Calculated properties

Th4Ge3N2 in C2/m by r²SCAN -> λ at the reflectance dip 510 nm, reflectance R(λ_dip) 38 %
RuO2F2 in P41212, no. 92 by r²SCAN -> λ at the reflectance dip 620 nm, reflectance R(λ_dip) 30 %
SnIn2Au4Sb in Fmmm, no. 69 by r²SCAN -> λ at the reflectance dip 670 nm, reflectance R(λ_dip) 77 %
BaMg2Au in Cmcm by r²SCAN -> λ at the reflectance dip 580 nm, reflectance R(λ_dip) 52 %
β-Sr2GeN2 by r²SCAN -> λ at the reflectance dip 700 nm, reflectance R(λ_dip) 18 %
Al9IrBa in P63/mmc, no. 194 by r²SCAN -> λ at the reflectance dip 720 nm, reflectance R(λ_dip) 61 %
CuPd2La in R-3m, no. 166 by r²SCAN -> λ at the reflectance dip 430 nm, reflectance R(λ_dip) 45 %
Y3Ir4Sn4 in Immm by r²SCAN -> λ at the reflectance dip 450 nm, reflectance R(λ_dip) 38 %
Ga2Zn2Sr2Ba in R-3m, no. 166 by r2SCAN+rVV10 -> λ at the reflectance dip 420 nm, reflectance R(λ_dip) 18 %
Sc6Rh5Cu in Immm by r²SCAN -> λ at the reflectance dip 420 nm, reflectance R(λ_dip) 29 %
Ta5Zr in Cmmm, no. 65 by r²SCAN -> λ at the reflectance dip 520 nm, reflectance R(λ_dip) 37 %
InPdNiTi in F-43m, no. 216 by r²SCAN -> λ at the reflectance dip 560 nm, reflectance R(λ_dip) 46 %
ZnPd3La3 in Cmcm, no. 63 by r²SCAN -> λ at the reflectance dip 410 nm, reflectance R(λ_dip) 38 %
Nb2TaTi in P4/mmm, no. 123 by r²SCAN -> λ at the reflectance dip 520 nm, reflectance R(λ_dip) 46 %
AuAgYSi2 in I-4m2, no. 119 by r²SCAN -> λ at the reflectance dip 610 nm, reflectance R(λ_dip) 45 %
In4ZnAu3Sr2 in P-4m2, no. 115 by r²SCAN -> λ at the reflectance dip 410 nm, reflectance R(λ_dip) 43 %